DFT results

crystal	symmetry	method	result
NbNiRhPt	I$\bar{4}$m2, no. 119	DFT-r2SCAN	interband part of Im ε(ω) at a photon energy of 0.5 eV 60; interband part of Im ε(ω) at a photon energy of 0.75 eV 38; interband part of Im ε(ω) at a photon energy of 1 eV 34; interband part of Im ε(ω) at a photon energy of 1.25 eV 32; interband part of Im ε(ω) at a photon energy of 1.5 eV 27; interband part of Im ε(ω) at a photon energy of 2 eV 31
ScAu$_{2}$Sb	P4/mmm, no. 123	DFT-r2SCAN	interband part of Im ε(ω) at a photon energy of 0.5 eV 58; interband part of Im ε(ω) at a photon energy of 0.75 eV 45; interband part of Im ε(ω) at a photon energy of 1 eV 44; interband part of Im ε(ω) at a photon energy of 1.25 eV 30; interband part of Im ε(ω) at a photon energy of 1.5 eV 25; interband part of Im ε(ω) at a photon energy of 2 eV 18
YPtSi2	Immm	DFT-r2SCAN	interband part of Im ε(ω) at a photon energy of 0.5 eV 33; interband part of Im ε(ω) at a photon energy of 0.75 eV 24; interband part of Im ε(ω) at a photon energy of 1 eV 23; interband part of Im ε(ω) at a photon energy of 1.25 eV 15; interband part of Im ε(ω) at a photon energy of 1.5 eV 16; interband part of Im ε(ω) at a photon energy of 2 eV 16
Rb$_{3}$Li$_{2}$ZnF$_{9}$	P$\bar{3}$m1, no. 164	DFT-r2SCAN	interband part of Im ε(ω) at a photon energy of 3 eV 2.1; interband part of Im ε(ω) at a photon energy of 5 eV 0.00
Sc$_{2}$AuGa$_{2}$	P4/mbm, no. 127	DFT-r2SCAN	interband part of Im ε(ω) at a photon energy of 0.5 eV 40; interband part of Im ε(ω) at a photon energy of 0.75 eV 41; interband part of Im ε(ω) at a photon energy of 1 eV 29; interband part of Im ε(ω) at a photon energy of 1.25 eV 23; interband part of Im ε(ω) at a photon energy of 1.5 eV 18; interband part of Im ε(ω) at a photon energy of 2 eV 20
Y$_{2}$ZrPd$_{5}$Al$_{2}$	P4/mbm, no. 127	DFT-r2SCAN	interband part of Im ε(ω) at a photon energy of 0.5 eV 94; interband part of Im ε(ω) at a photon energy of 0.75 eV 35; interband part of Im ε(ω) at a photon energy of 1 eV 27; interband part of Im ε(ω) at a photon energy of 1.25 eV 20; interband part of Im ε(ω) at a photon energy of 1.5 eV 13; interband part of Im ε(ω) at a photon energy of 2 eV 10
Ba$_{2}$Pt$_{4}$Ge$_{3}$Sb	P$\bar{4}$m2, no. 115	DFT-r2SCAN	interband part of Im ε(ω) at a photon energy of 3 eV 7.6; interband part of Im ε(ω) at a photon energy of 5 eV 7.7
ErV$_{2}$Al$_{20}$	Fd$\bar{3}$m, no. 227	DFT-r2SCAN	interband part of Im ε(ω) at a photon energy of 0.5 eV 149; interband part of Im ε(ω) at a photon energy of 0.75 eV 124; interband part of Im ε(ω) at a photon energy of 1 eV 96; interband part of Im ε(ω) at a photon energy of 1.25 eV 62; interband part of Im ε(ω) at a photon energy of 1.5 eV 45; interband part of Im ε(ω) at a photon energy of 2 eV 29
ScNiB$_{2}$	Pnma, no. 62	DFT-r2SCAN	interband part of Im ε(ω) at a photon energy of 3 eV 8.6; interband part of Im ε(ω) at a photon energy of 5 eV 7.1
Sc3RuRh2Si3	Amm2	DFT-r2SCAN	interband part of Im ε(ω) at a photon energy of 3 eV 21; interband part of Im ε(ω) at a photon energy of 5 eV 8.4
ScPd$_{3}$Cu$_{2}$	Cmmm, no. 65	DFT-r2SCAN	interband part of Im ε(ω) at a photon energy of 0.5 eV 89; interband part of Im ε(ω) at a photon energy of 0.75 eV 51; interband part of Im ε(ω) at a photon energy of 1 eV 37; interband part of Im ε(ω) at a photon energy of 1.25 eV 29; interband part of Im ε(ω) at a photon energy of 1.5 eV 25; interband part of Im ε(ω) at a photon energy of 2 eV 21
Rh4Zn3Si	R-3m	DFT-r2SCAN	interband part of Im ε(ω) at a photon energy of 3 eV 12; interband part of Im ε(ω) at a photon energy of 5 eV 4.5
dicopper tin trisulfide	Imm2, no. 44	DFT-r2SCAN	interband part of Im ε(ω) at a photon energy of 3 eV 5.0; interband part of Im ε(ω) at a photon energy of 5 eV 7.8
RbPtPb2	Cmcm	DFT-r2SCAN	interband part of Im ε(ω) at a photon energy of 3 eV 9.5; interband part of Im ε(ω) at a photon energy of 5 eV 6.7
La$_{2}$Au$_{5}$Al$_{3}$	Ibam, no. 72	DFT-r2SCAN	interband part of Im ε(ω) at a photon energy of 3 eV 7.4; interband part of Im ε(ω) at a photon energy of 5 eV 7.3
Zr$_{3}$As$_{2}$P	Immm, no. 71	DFT-r2SCAN	interband part of Im ε(ω) at a photon energy of 3 eV 12; interband part of Im ε(ω) at a photon energy of 5 eV 11
Ba$_{2}$Ag$_{2}$Al$_{3}$	C2/m, no. 12	DFT-r2SCAN	interband part of Im ε(ω) at a photon energy of 3 eV 9.6; interband part of Im ε(ω) at a photon energy of 5 eV 4.8
MgPd$_{4}$	I4/m, no. 87	DFT-r2SCAN	interband part of Im ε(ω) at a photon energy of 3 eV 11; interband part of Im ε(ω) at a photon energy of 5 eV 5.6
HfRhPdGa	I-4m2	DFT-r2SCAN	interband part of Im ε(ω) at a photon energy of 3 eV 18; interband part of Im ε(ω) at a photon energy of 5 eV 13
SrMg$_{9}$Pd$_{3}$	C2/m, no. 12	DFT-r2SCAN	interband part of Im ε(ω) at a photon energy of 3 eV 5.6; interband part of Im ε(ω) at a photon energy of 5 eV 2.6
BiPuO$_{4}$	I4$_{1}$/amd, no. 141	r2SCAN+U	interband part of Im ε(ω) at a photon energy of 0.5 eV 17; interband part of Im ε(ω) at a photon energy of 0.75 eV 7.5; interband part of Im ε(ω) at a photon energy of 1 eV 5.0; interband part of Im ε(ω) at a photon energy of 1.25 eV 4.3; interband part of Im ε(ω) at a photon energy of 1.5 eV 4.7; interband part of Im ε(ω) at a photon energy of 2 eV 2.1
SrPt$_{4}$In	F$\bar{4}$3m, no. 216	DFT-r2SCAN	interband part of Im ε(ω) at a photon energy of 3 eV 12; interband part of Im ε(ω) at a photon energy of 5 eV 6.6
HfGeAs	P4/nmm, no. 129	DFT-r2SCAN	interband part of Im ε(ω) at a photon energy of 3 eV 15; interband part of Im ε(ω) at a photon energy of 5 eV 16
Ca$_{3}$Rh$_{2}$Bi$_{4}$	C2/m, no. 12	r2SCAN+rVV10	interband part of Im ε(ω) at a photon energy of 3 eV 12; interband part of Im ε(ω) at a photon energy of 5 eV 7.4
Ni$_{6}$Ga$_{2}$B	Fm$\bar{3}$m, no. 225	DFT-r2SCAN	interband part of Im ε(ω) at a photon energy of 0.5 eV 14; interband part of Im ε(ω) at a photon energy of 0.75 eV 56; interband part of Im ε(ω) at a photon energy of 1 eV 84; interband part of Im ε(ω) at a photon energy of 1.25 eV 44; interband part of Im ε(ω) at a photon energy of 1.5 eV 29; interband part of Im ε(ω) at a photon energy of 2 eV 15
CoAl$_{3}$	C2/m, no. 12	DFT-r2SCAN	interband part of Im ε(ω) at a photon energy of 3 eV 23; interband part of Im ε(ω) at a photon energy of 5 eV 12
ZnIn$_{9}$Bi$_{2}$	P4/mmm, no. 123	DFT-r2SCAN	interband part of Im ε(ω) at a photon energy of 3 eV 7.2; interband part of Im ε(ω) at a photon energy of 5 eV 2.0
ScMg$_{14}$Zr	P4/mmm, no. 123	DFT-r2SCAN	interband part of Im ε(ω) at a photon energy of 0.5 eV 76; interband part of Im ε(ω) at a photon energy of 0.75 eV 79; interband part of Im ε(ω) at a photon energy of 1 eV 59; interband part of Im ε(ω) at a photon energy of 1.25 eV 43; interband part of Im ε(ω) at a photon energy of 1.5 eV 39; interband part of Im ε(ω) at a photon energy of 2 eV 20
Sr2Ag5Zn4	Fmmm	DFT-r2SCAN	interband part of Im ε(ω) at a photon energy of 0.5 eV 128; interband part of Im ε(ω) at a photon energy of 0.75 eV 72; interband part of Im ε(ω) at a photon energy of 1 eV 43; interband part of Im ε(ω) at a photon energy of 1.25 eV 25; interband part of Im ε(ω) at a photon energy of 1.5 eV 16; interband part of Im ε(ω) at a photon energy of 2 eV 8.9
omega-tungsten diboride	-	DFT-r2SCAN	interband part of Im ε(ω) at a photon energy of 3 eV 14; interband part of Im ε(ω) at a photon energy of 5 eV 10
Sc$_{3}$Co$_{2}$Ge$_{3}$	Cmcm, no. 63	DFT-r2SCAN	interband part of Im ε(ω) at a photon energy of 3 eV 14; interband part of Im ε(ω) at a photon energy of 5 eV 9.1
Hf$_{2}$TiNbO	P4/mmm, no. 123	DFT-r2SCAN	interband part of Im ε(ω) at a photon energy of 0.5 eV 58; interband part of Im ε(ω) at a photon energy of 0.75 eV 40; interband part of Im ε(ω) at a photon energy of 1 eV 38; interband part of Im ε(ω) at a photon energy of 1.25 eV 33; interband part of Im ε(ω) at a photon energy of 1.5 eV 31; interband part of Im ε(ω) at a photon energy of 2 eV 19